Formula; Space group; Method; Electron effective mass m* [m₀]
SiSe; Cmc21; r2SCAN+rVV10; 0.42
CaFeTeO6; P-31c; r2SCAN+U; 2.60
Li2MgGeSe4; Pmn21; r²SCAN; 0.64
Zn2Fe3VO8; C2/m; r2SCAN+U; 2.70
LaC6N9; Cmcm; r²SCAN; 1.40
CsInP; C2/m; r2SCAN+rVV10; 0.39
Li6IrO6; R-3; r²SCAN; 5.80
MgMnV4O12; P1; r2SCAN+U; 6.60
Sr6SbP3; P21/m; r2SCAN+rVV10; 0.46
K2NiO2; I4/mmm; r2SCAN+U; 15.00
RbKAuI; R3m; r2SCAN+rVV10; 0.57
HgCd2S3; Cmc21; r2SCAN+rVV10; 0.13
Rb2Er2PaS6; C2/m; r2SCAN+rVV10; 1.50
NaReO2F4; P-421m; r2SCAN+rVV10; 19.00
Sr2La2MgMnO8; C2/m; r2SCAN+U; 0.73
Cs6K3AlSb4; P63/mmc; r2SCAN+rVV10; 0.42
UTiBr6; C2/m; r2SCAN+U+rVV10; 2.30
ReO3-type UO3; -; r²SCAN; 21.00
Rb2LiVCl6; C2/m; r2SCAN+U; 18.00
RbLiSnSe3; P21/m; r2SCAN+rVV10; 0.28
Mg2GaVN4; Pmn21; r²SCAN; 3.70
Sr2CaP2; Cmc21; r2SCAN+rVV10; 0.47
CsCuMn2Cl8; P-3; r2SCAN+U+rVV10; 2.50
CsGeF5; Imma; r²SCAN; 0.70
SrH4P2O6; P-1; r2SCAN+rVV10; 2.50
K4RuO5; C2; r²SCAN; 15.00
MnGa2Te3S; P1; r2SCAN+rVV10; 0.65
AgCrSe2; R-3m; r²SCAN; 0.66
LaNb3O9; C2/m; r²SCAN; 0.60
CsTlTiSe3; C2/m; r2SCAN+rVV10; 5.70
BaDy2MnO5; Pnma; r2SCAN+U; 1.40
C18H26; P-1; r2SCAN+rVV10; 2.00